Sc₄CP₂ (space group Pbam, #55), (0 1 0) surface plane, 10.3 Å film by DFT (r2SCAN) → work function φ 2.8 eV
Rh5Sn (space group Cmmm), (010) surface, 11.6 Å film by DFT (LDA) → work function φ 5.1 eV
Bi₂InSbTe₆, thin (010)-oriented layer, about 10 Å thick (on the ordered crystal's own axes) by DFT (LDA) → work function φ 4.5 eV
Ta₅Sb₄ (space group I4/m, #87), (0 0 1) surface plane, 7.0 Å film by DFT (r2SCAN) → work function φ 4.6 eV